First-principles data

The (110) surface of monoclinic Mo6C5 [C2/m, No. 12] (8.8 Å thick layer) was studied in LDA, where its work function equals 4.13 eV.